Calculated properties

At the PBEsol on HSE06 geometries level, a Ga dopant on a Zr site adjacent to a Ge dopant on a Zr site in monoclinic ZrO2 in P2_1/c (charge 0, spin 1/2, about C1 symmetry, nucleus: Zr with 7 O at 2.02 to 2.37 Å, 2.37 Å from the atom with the most spin) (remark: a lower, rearranged state exists) shows a net spin on the atom (in its Voronoi cell) of 0.003 electrons.
At the DFT-HSE06 level, a W dopant on a Hf site adjacent to an O vacancy in Hf1 O4 Zr1 in Pc (polar orthorhombic phase, Hf and Zr in alternate (001) planes, charge 0, spin 1, on the O site with 2 Hf and 2 Zr at a mean 2.19 Å, about C1 symmetry, nucleus: Zr with 6 O at 2.07 to 2.21 Å, 3.33 Å from the atom with the most spin) shows a net spin on the atom (in its Voronoi cell) of -0.031 electrons, a net s spin on the atom (in its PAW sphere) of -0.005 electrons, a net p spin on the atom (in its PAW sphere) of -0.001 electrons and a net d spin on the atom (in its PAW sphere) of -0.009 electrons.
At the r2SCAN on HSE06 geometries level, a S dopant on an O site adjacent to a H interstitial in monoclinic HfO2 in P2_1/c (charge 0, spin 1/2, on the O site with 3 Hf at a mean 2.08 Å, about C1 symmetry, nucleus: Hf with 1 H at 1.98 Å, 6 O at 2.05 to 2.39 Å and 1 S at 2.39 Å, 1.98 Å from the atom with the most spin) (remark: this charge is never the stable one) shows a net spin on the atom (in its Voronoi cell) of 0.104 electrons.
At the DD-PBE0 on HSE06 geometries level, a Zr dopant on an Al site in w-AlN (charge 0, spin 1/2, about Cs symmetry, nucleus: Al with 4 N at 1.85 to 1.90 Å, 3.2 Å from the atom with the most spin, mean of 2 alike) shows a net spin on the atom (in its Voronoi cell) of 0.007 electrons.
According to DFT-HSE06, Au on a lattice site adjacent to a vanadium interstitial in diamond cubic Si in Fd-3m (charge +2, spin 1, about C2v symmetry, nucleus: Si with 4 Si at 2.35 to 2.41 Å and 1 V at 2.75 Å, 2.75 Å from the atom with the most spin) has a net spin on the atom (in its Voronoi cell) of 0.061 electrons and a net p spin on the atom (in its PAW sphere) of 0.020 electrons.
At the DFT-HSE06 level, Ru on Si's site in 3C-SiC in F-43m (3C polytype, charge +1, spin 1/2, about D2d symmetry, nucleus: Si with 4 C at 1.88 to 1.92 Å, 3.11 Å from the atom with the most spin, mean of 4 alike) shows a net spin on the atom (in its Voronoi cell) of 0.021 electrons, a net s spin on the atom (in its PAW sphere) of 0.004 electrons, a net p spin on the atom (in its PAW sphere) of 0.013 electrons and a net d spin on the atom (in its PAW sphere) of 0.002 electrons.
At the r2SCAN on HSE06 geometries level, an Ir dopant on a Si site in β-Si3N4 (charge 0, spin 1/2, about Cs symmetry, nucleus: Ir with 5 N at 1.86 to 2.49 Å, part of the defect and with the most spin) shows a net spin on the atom (in its Voronoi cell) of 0.544 electrons.
According to PBEsol on HSE06 geometries, an O vacancy adjacent to a Si vacancy in zircon (ZrSiO4) (charge -1, spin 1/2, about C1 symmetry, nucleus: Zr with 8 O at 1.92 to 2.38 Å, 4.51 Å from the atom with the most spin) (remark: this charge is never the stable one) has a net spin on the atom (in its Voronoi cell) of 0.005 electrons.
At the DFT-HSE06 level, a Zr dopant on a Ga site in zinc-blende GaP in F-43m (charge -1, spin 1, about Td symmetry, nucleus: P with 4 Ga at 2.35 to 2.36 Å, 5.98 Å from the atom with the most spin, mean of 12 alike) shows a net spin on the atom (in its Voronoi cell) of 0.006 electrons and a net p spin on the atom (in its PAW sphere) of 0.002 electrons.
According to DFT-HSE06, Al on a lattice site adjacent to B on a lattice site in C in Fd-3m (charge +1, spin 1/2, about Cs symmetry, nucleus: Al with 3 C at 1.80 to 1.84 Å and 1 B at 1.92 Å, part of the defect, 1.84 Å from the atom with the most spin) (remark: probably depends on the cell's size) has a net spin on the atom (in its Voronoi cell) of 0.048 electrons, a net s spin on the atom (in its PAW sphere) of -0.006 electrons, a net p spin on the atom (in its PAW sphere) of 0.046 electrons and a net d spin on the atom (in its PAW sphere) of 0.022 electrons.
At the r2SCAN on HSE06 geometries level, a Mn dopant on a Ga site adjacent to a F interstitial in α-GaN (charge -1, spin 2, about Cs symmetry, nucleus: F with 1 Mn at 1.82 Å and 2 Ga at 2.04 Å, part of the defect, 1.82 Å from the atom with the most spin) shows a net spin on the atom (in its Voronoi cell) of 0.012 electrons.
According to DD-PBE0 on HSE06 geometries, a Cu dopant on a Hf site in Hf1 O4 Si1 in I4_1/amd (charge -2, spin 1/2, about C2v symmetry, nucleus: Si with 4 O at 1.62 to 1.64 Å, 3.51 Å from the atom with the most spin, mean of 2 alike) has a net spin on the atom (in its Voronoi cell) of 0.003 electrons.
At the r2SCAN on HSE06 geometries level, a vacancy of O next to a vacancy of Y in cubic Y2O3 in Ia-3 (charge 0, spin 1/2, on the Y site with 6 O at a mean 2.28 Å, about C1 symmetry, nucleus: Y with 6 O at 2.21 to 2.36 Å, 2.34 Å from the atom with the most spin) (remark: this charge is never the stable one) shows a net spin on the atom (in its Voronoi cell) of -0.009 electrons.
At the DD-PBE0 on HSE06 geometries level, a Mo dopant on a Ge site in rutile GeO2 in P4_2/mnm (charge +1, spin 1/2, about D2h symmetry, nucleus: Ge with 6 O at 1.85 to 1.92 Å, 2.94 Å from the atom with the most spin, mean of 2 alike) shows a net spin on the atom (in its Voronoi cell) of 0.016 electrons.
At the PBEsol on HSE06 geometries level, a Cu dopant on a Zn site adjacent to a Mg dopant on a Zn site in wurtzite ZnO (charge 0, spin 1/2, about C1 symmetry, nucleus: Cu with 4 O at 1.89 to 2.04 Å, part of the defect and with the most spin) shows a net spin on the atom (in its Voronoi cell) of 0.586 electrons.
At the r2SCAN on HSE06 geometries level, a Bi dopant on a La site in hexagonal La2O3 (charge +1, spin 1/2, about C3v symmetry, nucleus: La with 7 O at 2.35 to 2.74 Å, 3.58 Å from the atom with the most spin, mean of 3 alike) (remark: this charge is never the stable one) shows a net spin on the atom (in its Voronoi cell) of -0.003 electrons.
At the PBEsol on HSE06 geometries level, Au on Ge's site in diamond-cubic Ge in Fd-3m (at the measured lattice, charge -2, spin 1/2, about Cs symmetry, nucleus: Ge with 4 Ge at 2.43 to 2.46 Å, 6.12 Å from the atom with the most spin) (remark: not a gapped ground state in this method; sensitive to the k-mesh) shows a net spin on the atom (in its Voronoi cell) of 0.013 electrons.